Crystal  System  Method  Remark  Cl 2p3/2 XPS chemical shift referenced to the Cl atom bonded to Si in the free Si2Cl6 molecule [eV]
pristine monoclinic HfO2(-111)  Cl atom (in Cl2Si; bonded to Si) of the adsorbed product of the step SiCl3* → SiCl2* + Cl* (earlier: Si2Cl6 dissociates at its bond to SiCl3; SiCl3 = trichlorosilyl), adsorption density 0.76 nm⁻²  PBEsol ΔSCF on r2SCAN+rVV10 geometries  not checked against measurements; the product may have lower forms  -1.13